Formula	System	Theory	Remark	Result
amorphous HfO₂ with 6.7 OH per 100 Å² of surface	reaction HfCl4 → HfCl3* + Cl* at a full inhibitor layer of phenylphosphonic acid (bound by PhPO3H2 + OH* → PC6H5O3* + H* + H2O; 3.3 per nm²), less one molecule per cell,, 1.19 nm² cell, gas at 10 Pa	transition-state theory on r2SCAN+rVV10	not checked against measurements; in the adsorbed product the ligand only bridges to the surface; one patch of a glass that a learned potential made; the product can fall back, so it assumes a further step that takes 1 s; with estimated vibrations	common logarithm of the net per-site reaction rate in s⁻¹ at 150 °C, competition from other reactions ignored -6.2; common logarithm of the net per-site reaction rate in s⁻¹ at 250 °C, competition from other reactions ignored -5.0; common logarithm of the net per-site reaction rate in s⁻¹ at 350 °C, competition from other reactions ignored -5.7
SiOCH model surface of methylated a-SiO₂ (2.8 Si-CH₃/nm², 1.4 OH/nm²)	reaction O-H* + TiI4 → O-TiI3* + HI at a full inhibitor layer of (dimethylamino)trimethylsilane (bound by SiMe3(NMe2) + H* → SiC3H9* + C2H7N; 0.7 per nm²), 1.45 nm² cell, gas at 10 Pa	transition-state theory on r2SCAN+rVV10	not checked against measurements; one patch of a glass that a learned potential made; the slab may have a lower form; with estimated vibrations	log10[k_des(product) (s⁻¹)] at 400 °C 12.2; log10 of the reactive uptake coefficient at 400 °C -7.8
native oxide of molybdenum, modeled as amorphous MoO₃ with 4.1 OH per nm²	reaction C6H11O* + H2O → C6H12O + OH* at a full inhibitor layer of 3-hexyne (bound by hexyne + H* → C6H11*; 2.7 per nm²), 1.46 nm² cell	r2SCAN+rVV10	this method missed its lab check on layers' densities and losses; a higher saddle may lie on the way; one patch of a glass that a learned potential made; the reference surface relaxed to a lower form	transition-state level, with the zero of energy at the separated reactants 0.80 eV
pristine (100) surface of TiN	reaction [C6H13BO2]* + Ru(tmm)(CO)3 → [C6H13BO2]Ru(tmm)(CO)2* + CO (Ru(tmm)(CO)3 = tricarbonyl(trimethylenemethane)ruthenium) at a full inhibitor layer of pinacolborane (bound by HBpin → HBpin*; 2.2 per nm²), 1.78 nm² cell, gas at 10 Pa	transition-state theory on r2SCAN+rVV10	not checked against measurements; a structure isn't fully relaxed; from a constrained structure, not a true saddle; other bonds change too; with estimated vibrations	log10 of the prefactor of the reaction from the adsorbed state in s⁻¹ at 250 °C 11.3; base-10 logarithm of the unimolecular rate constant from the adsorbed state in s⁻¹ at 250 °C -25.1